Computed values

formula  space group  functional  CIELAB lightness L*  a* (CIELAB colour)  b*  CIELAB chroma C*
LaGaSi  Pmma  r²SCAN  77  3  8  8
rhombohedral Mg$_{3}$Al$_{4}$  R-3m  r²SCAN  94  0.00  -1  1
orthorhombic CaIn$_{3}$Sn$_{2}$  Cmmm  r²SCAN  93  0.00  1  1
cubic NbCd$_{3}$  Pm-3m  r²SCAN  72  -5  1  5